DFT results

formula	system	theory	remark	isotropic ²⁹Si hyperfine coupling a [MHz]	axial ²⁹Si hyperfine coupling b (A∥ = a + 2b) [MHz]
c-silicon	substitutional Au adjacent to substitutional C (Au_Si–C_Si), charge 0, spin 1/2, about Cs symmetry, nucleus: Si with 4 Si at 2.35 to 2.38 Å, 5.86 Å from the atom with the most spin, mean of 2 alike	r²SCAN on HSE06 geometries	the isotropic part lacks core polarization	-21.8	-3.95